compound	symmetry	system	functional	E_f [eV atom⁻¹]
NbBS	R-3m	-	r2SCAN+rVV10	-1.06
trigonal H1 Ti16	P-3m1, no. 164	NSP calculation	r²SCAN	-0.02
tetragonal Cr1 O5 P1	P4/n, no. 85	-	r2SCAN+U+rVV10	-2.07
orthorhombic Nb12 Sn3 Ti1	Pmmm, no. 47	-	r²SCAN	-0.19